Calculated properties

Crystal, Space group, Case, Functional, Change in total relaxation volume on association of the two defects [Å3], Greatest distance moved by a host atom [Å], Partial charge on silicon from Bader analysis [e], Closest Si-Ru contact [Å], Displacement of Si from the ideal lattice site [Å], Partial charge on carbon from Bader analysis [e]
Ru, No. 194, "Si_Ru-C_i pair, supercell of 96 sites, pair distance 4.50 Å, 1 shared host neighbour, C with 6 neighbouring Ru", r2SCAN meta-GGA, -0.3, 0.14, 0.36, 2.58, 0.07, -0.83